Computed values

When rhombohedral ordered YAl₀.₅Ga₀.₅O₃ (space group R3̄) is calculated with r²SCAN (remark: doubtful: it includes the strain energy of another functional's geometry), the E_mix (ref. YAlO₃ and YGaO₃, both R3̄c) is 3.772 meV per atom.